diamond cubic Si (space group #227), B–In defect pair (B_Si–In_Si), charge -1, C3v symmetry, local vibrational mode: the only one, 2-fold degenerate by PBEsol at r2SCAN's lattice → harmonic wavenumber for a supercell of 64 lattice sites with single-k-point sampling 654 cm-1
gas-phase reaction NbF4 → NbF3 + F by ωB97M-V//PBE0-D3(BJ) (remark: not checked against measurements; a ground state's spin is unsure) → bond dissociation enthalpy at 298 K 553.3 kJ/mol, ΔrG (298 K, 1 bar) 509 kJ/mol, ΔrG (500 K, 1 bar) 480 kJ/mol, ΔrG (700 K, 1 bar) 452 kJ/mol
reaction Al(N(CH3)2)2(dmap)* → Al(N(CH3)2)(dmap)* + N(CH3)2* on Al/Ni-terminated NiAl(110), dmap: 1-dimethylamino-2-propoxide by harmonic transition-state theory on RPBE//rev-vdW-DF2 → log10 of the rate constant of the forward reaction in s⁻¹ at 200 °C 5.5, log10 of the rate constant of the forward reaction in s⁻¹ at 300 °C 6.7, log10 of the rate constant of the forward reaction in s⁻¹ at 400 °C 7.5, log₁₀(k_−1/s⁻¹), reverse step, per site with θ = 1 for each reacting adsorbate, T = 300 °C 5.7, log10 of the reactive sticking probability at 300 °C -13.0
trivalent Ge center back-bonded to two Ge atoms and one O atom near the Ge(001)/GeO2 interface, 0.9 Å into the Ge from interface 1, total charge 0, reaction: Ge-H → bare Ge + H in a nearby bond by HSE06 + transition-state theory with a kT/h prefactor (remark: one path at one site in one model; not checked against measurements) → log10 of the ZPE-corrected forward rate constant in s⁻¹ at 125 °C -11.3, log10 of the ZPE-corrected forward rate constant in s⁻¹ at 400 °C -1.2, zero-point-corrected log10 of the reverse reaction rate in s⁻¹ at 125 °C 5.2, zero-point-corrected log10 of the reverse reaction rate in s⁻¹ at 400 °C 8.6
hydroxylated monoclinic HfO2(-111), with 2.3 terminal OH and 2.3 bridging OH per nm², C atom (in C4H13HfN2; bonded to 3 H and N; one of 4 alike) of the adsorbed product of the step O-Hf(NMe2)3* → O-HfH(NMe2)2* + MeN=CH2 (earlier: Hf(NMe2)4 binds at O-H and loses NMe2 as HNMe2), coverage 0.76 per nm² by r2SCAN+rVV10 (remark: the product may have lower forms) → shortest C–H bond length 1.09 Å, d_max(C–H) 1.10 Å, d(C–N) 1.45 Å, height relative to the topmost heavy atom of the surface before adsorption 3.5 Å
Mo3Si (space group Pm-3n), free-standing 0.46 nm thick (111) film, 7 atomic layers, both faces Si-terminated, 300 K, current along [10-1] by PBEsol on rescaled r2SCAN geometries (remark: not checked against measurements) → ballistic conductance per unit width for a Fermi level shift of -0.2 eV 1.31 G₀/nm, ballistic conductance per unit width for a Fermi level shift of -0.1 eV 2.00 G₀/nm, ballistic conductance per unit width for a Fermi level shift of +0.1 eV 2.50 G₀/nm, ballistic conductance per unit width for a Fermi level shift of +0.2 eV 1.74 G₀/nm
amorphous In-Ga oxide (In:Ga = 1:1), O atom (bonded to 2 In and 2 Ga; to 2 In and 1 Ga without the defect; 3.44 Å from the defect) at an O vacancy holding one H (charge -1; as H on metal; the missing O was bonded to 1 In and 2 Ga; nearest metals In at 1.5 Å, Ga at 1.7 Å, Ga at 2.7 Å, Ga at 3.5 Å and In at 3.7 Å) by LAK on r2SCAN geometries (remark: such values missed their lab check; a learned potential made the glass; metals trap two of the electrons, and in HSE06 such forms are almost never as stable as charge +1) → ¹⁷O NMR quadrupolar coupling parameter C_Q -2.13 MHz
H atom loss from gaseous IrH(PF3) to form Ir(PF3) by r2SCAN-D4//ωB97X-D3(BJ) (remark: not checked against measurements; includes a large, rough spin-orbit shift) → bond cleavage energy at 0 K 2.81 eV